Simulation summary

* monoclinic Ga₄PAs₂Sb [Cm], (010) facet, film thickness 8.2 Å: PBE mean distance to the nearest neighbour 2.446 Å, distance between the film's outermost nuclei 7.184 Å, shortest distance between two atoms 2.354 Å
* monoclinic AgAl₅ [P2/m], (001) facet, film thickness 13.9 Å: LDA mean distance to the nearest neighbour 2.782 Å, distance between the film's outermost nuclei 11.53 Å, shortest distance between two atoms 2.757 Å